Computed values

| Crystal | Space group | Method | Shear modulus μ [GPa] | Elastic modulus (E) [GPa] | Poisson coefficient | Density [g/cm³] | B [GPa] | Elastic anisotropy index Aᵁ |
|---|---|---|---|---|---|---|---|---|
| triclinic C<sub>12</sub>H<sub>14</sub>N<sub>4</sub>O<sub>3</sub> | P-1 | r2SCAN+rVV10 | 4.9 | 12.9 | 0.33 | 1.46 | 12.1 | 2.7 |
| hexagonal AlPdPr | P-62m | r²SCAN | 34.6 | 91.7 | 0.33 | 7.06 | 86.8 | 0.38 |
| CaPdAgSn | F-43m | r²SCAN | 20.0 | 55.4 | 0.38 | 7.68 | 78.2 | 0.14 |
| MgRhPdSb | F-43m | r²SCAN | 33.0 | 91.4 | 0.39 | 9.03 | 133 | 4.1 |